First-principles data

DFT-r2SCAN run on InGa2Al3As6 (indium gallium aluminum arsenide) (space group P3m1, No. 156) finished: atomic volume = 23.7 Å3/atom